With PBE, we obtain for the (101) surface of CuO [P42/mmc] (5.0 Å film) a surface formation energy of 0.69 J/m^2.